- diffusion of the pair of substitutional Sn and a vacancy on Al sites along the Σ3 (112)[1-10] symmetric tilt grain boundary in CsCl-type IrAl: r²SCAN (remark: not checked against measurements) segregation energy from the same defect in bulk IrAl (negative if bound) -0.95 eV